Computed values

According to r²SCAN, Sn at the (11-23)[1-100] symmetric tilt grain boundary of hcp Ru (1 solute atom per 0.83 nm²) (remark: not checked against measurements; the host has moments that may be an artifact) has a free surface segregation energy E_seg (bulk Ru substitutional reference, most stable site on either fracture surface, exothermic negative) of -3.12 eV.
At the r²SCAN level, indium segregated at the Ru(0001)∥O-terminated α-quartz SiO2(0001) coincidence interface (Γ = 1/0.82 atoms/nm², 13:4 interface supercell, twisted by 13.9°, SiO2 lattice strained -0.9% and -0.9%) (remark: not checked against measurements; an idealized interface, with no sites tried inside the SiO2; the fracture surfaces are metastable; the bare oxygen-rich face may have a lower form) shows a surface segregation energy, substitutional solute in bulk Ru to the Ru fracture surface, negative if bound of -2.47 eV.
At the r²SCAN level, Cr at the Ru(0001)/Ta-terminated WC-type TaN(0001) coincidence interface (Γ = 1/1.01 atoms/nm², 16:13 interface supercell, twisted by 13.9°, TaN lattice strained 2.2% and 2.2%) (remark: not checked against measurements; an idealized interface, with no sites tried inside the TaN; the host has moments that may be an artifact; the conductor would break within itself first) shows a solute free-surface segregation energy, TaN fracture surface vs bulk Ru substitutional site (negative if favourable) of -0.06 eV.